collision theory for hard spheres 5 Å across run on the gas-phase abstraction Ru(C6H6)(chd) + F → Ru(cyclo[CH2CHCHCHCHCH])(C6H6) + HF, chd: 1,3-cyclohexadiene (remark: not checked against measurements; no saddle was found, and the real rate may be far lower) finished: decadic logarithm of an upper limit on the reaction rate constant in cm³ per molecule per second at 100 °C in the high-pressure limit = -9.3, decadic logarithm of an upper limit on the reaction rate constant in cm³ per molecule per second at 200 °C in the high-pressure limit = -9.2, decadic logarithm of an upper limit on the reaction rate constant in cm³ per molecule per second at 300 °C in the high-pressure limit = -9.2, decadic logarithm of an upper limit on the reaction rate constant in cm³ per molecule per second at 400 °C in the high-pressure limit = -9.2
HSE06 + transition-state theory with r²SCAN prefactors run on H interstitial in amorphous In-Ga-Zn-O (In:Ga:Zn = 1:4:1), mean over sites (remark: a learned potential made the glass; not checked against measurements; in r2SCAN it would probably ionise first at some sites; a larger cell would probably lower r2SCAN's barrier at some sites) finished: order of magnitude (log10) of the per-second rate of the lowest-barrier hop from H on metal to hydroxyl at 100 °C, charge -1 = -2.5, order of magnitude (log10) of the per-second rate of the lowest-barrier hop from H on metal to hydroxyl at 250 °C, charge -1 = 2.0
RPBE//r²SCAN+rVV10 run on bare Al(111) facet, reaction F* + BF2* → BF3 (ligand's removal by a reducing agent's fragment; following BF3 → BF2* + F*; the grafted B is bonded to one Al of the surface), 1.10 nm² cell (remark: not checked against measurements; includes a rearrangement after desorption) finished: energy cost of desorbing the gaseous product from the surface = -0.64 eV
ωB97M-V//ωB97X-D3(BJ) run on gas-phase dissociation Ti(NMe2)3(OSiH3)⁻ → Ti(NMe2)3⁻ + SiH3O (remark: not checked against measurements; a ground state's spin is unsure) finished: energy change on dissociation at 0 K = 5.85 eV
CCSD(T)//ωB97X-D3(BJ) run on gas-phase dissociative electron attachment e⁻ + InMe2(tBu) → InMe(tBu) + CH3⁻ (remark: not checked against measurements) finished: thermochemical reaction threshold ΔE(0 K) = 2.59 eV
transition-state theory on r²SCAN+rVV10 run on amorphous InGaZnO4, reaction Ga-O + NH3 → Ga-NH2 + H-O of one molecule with one Ga-O bond, at one 1.84 Å bond picked as typical, with the attacked Ga bonded to 4 O, and the leaving O to 2 Ga and 1 Zn at angles of 118° and 122° to the bond (remark: not checked against measurements; a learned potential made the glass; other bonds change too; may be several orders of magnitude too high; the search is unsure in glasses with a metal; rough, as the saddle's unstable mode wasn't resolved; the attacked bond doesn't fully break; no tunnelling or back reaction) finished: log10 of the reaction rate per bond in s⁻¹ at 25 °C, in equilibrium with the gas at 1 bar = -30.9
RPBE//r²SCAN+rVV10 run on amorphous ZrF4, reaction Zr* + 4 F* + TMEDA(g) → Zr vacancy + ZrF4(TMEDA)(g) (TMEDA = tetramethylethylenediamine) at a top Zr atom (originally bonded to 6 F), 1.39 nm² cell (remark: not checked against measurements; one site of one small amorphous model) finished: total reaction energy per atom removed = 0.44 eV
HSE06 ΔSCF on r²SCAN+rVV10 geometries run on bixbyite (Ia-3) In2O3 with a hydroxylated (111) face carrying bridging OH at an areal density of 3.4 nm⁻², surface In atom (bonded to 5 O; 1.3 Å below the adsorbate-free surface's top heavy atom) beside the adsorbed product of the step O-H* + ZrCp(NMe2)3 → O-Zr(C5H5)(NMe2)2* + HNMe2, coverage 0.56 per nm² (remark: its lab check passed, but had no case like this; the product may have lower forms) finished: In 3d5/2 chemical shift referenced to the substrate's own In 3d5/2 line = 0.21 eV
harmonic transition-state theory on rev-vdW-DF2 run on reaction SiF* → F* + Si* on Si-terminated tetragonal WSi2(112) precovered with 16.9 Si per nm², 1.24 nm² cell (remark: this method missed its lab check on clean surfaces' barriers; the surface itself rearranges; the layer rearranges into a lower form than its reference; the layer has a lower arrangement that the search missed; counts from the reactant's rearranged layer) finished: lg(k_fwd/s⁻¹) at 200 °C = -2.5, lg(k_fwd/s⁻¹) at 300 °C = 0.2, lg(k_fwd/s⁻¹) at 400 °C = 2.1
RPBE//r²SCAN+rVV10 run on bare anatase TiO2(001), etch step CH3F(g) → CH3 (on 1 O) + F (on 1 Ti), with the surface's Ti-O parted (CH3F breaking its C-F bond), 1.28 nm² cell (remark: not checked against measurements; the surface is metastable, as it has a lower form) finished: adsorption energy before reaction (negative if bound) = -0.21 eV, product energy with respect to the separated reactants = -1.95 eV
r²SCAN+rVV10 run on β-Si3N4(0001) with 6.0 NH2 and 6.0 NH per nm², reaction N-H* + SiMe4 → N-SiMe3* + CH4 (first ligand exchange), 1.50 nm² cell finished: E_HOMO − E_vac of the slab after the reaction step with any gaseous product removed = -4.43 eV, slab LUMO energy relative to vacuum after the reaction step (any gaseous product removed) = -0.64 eV, outward dipole moment change Δμ per cell after the reaction step, relative to the surface before it, excluding any gas-phase product = -0.15 e Å
rev-vdW-DF2 on r²SCAN+rVV10 geometries run on non-crystalline ZnSnO3, reaction Sn-O + NH3 → Sn-NH2 + H-O of one molecule with one Sn-O bond, at one 2.04 Å bond picked as typical, with the attacked Sn bonded to 6 O, and the leaving O to 2 Sn and 1 Zn at angles of 127° and 128° to the bond (remark: the same calculation in r2SCAN+rVV10 missed its lab check on reaction energies; a learned potential made the glass; other bonds change too; the search is unsure in glasses with a metal; includes a lasting rearrangement of the glass) finished: reaction energy ΔE referenced to the isolated molecule and the bare glass, negative if favorable = 1.29 eV
optB86b-vdW on r²SCAN geometries run on Ta2AlC (P6_3/mmc, No. 194), vacancy-mediated palladium diffusion, on Al's site, paired with a vacancy of Al (remark: not checked against measurements) finished: solute–vacancy binding energy (positive = attractive) = -0.17 eV
HSE06 run on c-boron arsenide, hydrogen in an interstitial position (H_i), net spin 0 μB at charge +1 and 1 μB at charge 0 (remark: from an extrapolated curve; such barriers missed their lab check, and real ones can be far lower) finished: classical activation energy for electron capture at charge +1, from the CC diagram = 0.55 eV
DD-PBE0 on HSE06 geometries run on zircon (ZrSiO4), pair made of hydrogen in an interstitial position and lanthanum on the zirconium site (H_i–La_Zr), charge +2, spin 1, about C1 symmetry, nucleus: Si with 4 O at 1.60 to 1.64 Å, 1.64 Å from the atom with the most spin (remark: the defect's images may have set the spin's place) finished: local spin population from Voronoi analysis = -0.015 electrons
HSE06 on r²SCAN+rVV10 geometries run on layered hexagonal (held flat) Al0.75Sc0.25N with Zn on 4.17% of the cation sites and Hf on 4.17% of the cation sites, stress-free, one quasi-random Al32Sc12Hf2Zn2N48 cell (remark: this method missed its lab check) finished: calculated Eg (counting any defect levels) = 2.99 eV